Calculated properties

Task: estimate the PBEsol result for Zr3Sn [Fm-3m] (+1.5% uniaxial strain along [111]) (remark: without LO-TO splitting).
Answer: highest phonon wavenumber at q = 0 (without LO–TO splitting) 186 1/cm